Calculated properties

lead zirconate titanate 50/50 [R3m, no. 160], nitrogen on the oxygen site (N_O), Wyckoff 9b, neighbors Zr ×1, Ti ×1, Pb ×1, avg. distance 2.19 Å by DD-RSH-CAM (remark: a further charge may be stable; this method missed its lab check) -> most positive stable charge state 5 e, lower end of the stable charge-state range -1 e
3C-carborundum [F-43m, no. 216], aluminum on the carbon site (Al_C) by HSE06 (remark: a further charge may be stable; a charge may not be stable; not checked against measurements) -> most positive stable charge state 5 e
alpha-aluminium trifluoride [R-3c, no. 167], oxygen on the fluorine site (O_F) by r²SCAN with HSE06 band edges (remark: this method missed its lab check) -> most positive stable charge state 1 e, lower end of the stable charge-state range -1 e
zinc-blende InAs [F-43m], Pt on In's site by DD-RSH-CAM (remark: this method missed its lab check) -> most positive stable charge state 1 e, lower end of the stable charge-state range 0.00 e
tetragonal zirconium(IV) oxide, carbon on the oxygen site (C_O) by HSE06 -> most positive stable charge state 6 e, lower end of the stable charge-state range -2 e
zinc-blende gallium monophosphide [F-43m, no. 216], tin on the gallium site (Sn_Ga) by r²SCAN with HSE06 band edges (remark: a further charge may be stable; this method missed its lab check) -> most positive stable charge state 1 e, lower end of the stable charge-state range 0.00 e
α-aluminum(III) oxide, interstitial potassium atom (Kᵢ) by r²SCAN with HSE06 band edges (remark: a lower state may be missing; a further charge may be stable) -> most positive stable charge state 1 e, lower end of the stable charge-state range 0.00 e
wurtzite zinc monoxide [P6₃mc, no. 186], antimony on the zinc site (Sb_Zn) by r²SCAN with HSE06 band edges (remark: a further charge may be stable) -> most positive stable charge state 3 e, lower end of the stable charge-state range 0.00 e
β-gallium sesquioxide, interstitial nitrogen atom (Nᵢ) by DD-RSH-CAM (remark: a lower state may be missing; a further charge may be stable; this method missed its lab check) -> most positive stable charge state 3 e
hafnium zirconate [P-1, no. 2], lanthanum on the hafnium site (La_Hf), atomically ordered alloy by DD-RSH-CAM (remark: a further charge may be stable; this method missed its lab check) -> most positive stable charge state 1 e, lower end of the stable charge-state range -1 e
2H-tungsten(IV) sulfide [P6₃/mmc, no. 194], bismuth on the sulfur site (Bi_S) by DD-RSH-CAM (remark: this method missed its lab check) -> most positive stable charge state 0.00 e, lower end of the stable charge-state range -1 e
wurtzite cadmium(II) selenide, chlorine on the selenium site (Cl_Se) by r²SCAN+rVV10 with HSE06 band edges (remark: this method missed its lab check) -> most positive stable charge state 1 e, lower end of the stable charge-state range 0.00 e
zinc-blende boron nitride, interstitial zinc atom (Znᵢ) by HSE06 (remark: a lower state may be missing; a further charge may be stable; this method missed its lab check) -> most positive stable charge state 2 e
zinc-blende ZnSe [F-43m, no. 216], interstitial fluorine atom (Fᵢ) by DD-RSH-CAM (remark: a lower state may be missing; this method missed its lab check) -> most positive stable charge state 1 e, lower end of the stable charge-state range -1 e
zinc-blende GeSi [F-43m], Ni on Ge's site by DD-RSH-CAM (remark: a further charge may be stable; this method missed its lab check) -> most positive stable charge state 0.00 e
anatase titanium(IV) oxide [I4₁/amd, no. 141], arsenic on the oxygen site (As_O) by r²SCAN with HSE06 band edges (remark: a further charge may be stable; this method missed its lab check) -> most positive stable charge state 7 e
B-Nb2O5 [C2/c], interstitial Mo by r²SCAN with HSE06 band edges (remark: a lower state may be missing; a further charge may be stable) -> most positive stable charge state 6 e, lower end of the stable charge-state range 0.00 e
Al₇BN₈ [Cm, no. 8], interstitial magnesium atom (Mgᵢ), atomically ordered alloy by r²SCAN with HSE06 band edges (remark: a lower state may be missing; the carriers may be the host's own; a further charge may be stable) -> most positive stable charge state 2 e
2H-moly disulfide, interstitial manganese atom (Mnᵢ) by r²SCAN+rVV10 with HSE06 band edges (remark: a lower state may be missing) -> most positive stable charge state 2 e
β-Si3N4 [P63/m], Ba on Si's site by r²SCAN with HSE06 band edges (remark: a further charge may be stable) -> most positive stable charge state 0.00 e, lower end of the stable charge-state range -2 e
GeSi₃ [P-4m2, no. 115], interstitial hydrogen atom (Hᵢ), atomically ordered alloy by r²SCAN with HSE06 band edges (remark: a lower state may be missing; this method missed its lab check) -> most positive stable charge state 1 e, lower end of the stable charge-state range -1 e
Al₇InN₈ [Cm, no. 8], sulfur on the nitrogen site (S_N), atomically ordered alloy, substitution at the 2a Wyckoff site, 4 neighbouring Al atoms, average site–Al distance 1.94 Å by DD-RSH-CAM (remark: a further charge may be stable; this method missed its lab check) -> most positive stable charge state 1 e, lower end of the stable charge-state range 0.00 e
fluorite ceric oxide, interstitial molybdenum atom (Moᵢ) by r²SCAN with HSE06 band edges (remark: a lower state may be missing; a further charge may be stable) -> most positive stable charge state 6 e, lower end of the stable charge-state range 2 e
B-ditantalum pentoxide [C2/c, no. 15], interstitial chromium atom (Crᵢ) by HSE06 (remark: a lower state may be missing; a further charge may be stable; a charge may not be stable; the carriers may be the host's own; this method missed its lab check) -> most positive stable charge state 6 e